Calculated properties

hexagonal AlGa₇B₁₆ (P6/mmm, #191) by OFR2 (remark: doubtful: it includes the strain energy of another functional's geometry) => mixing enthalpy with respect to P6/mmm AlB₂ and P6/mmm GaB₂ 5.510 meV per atom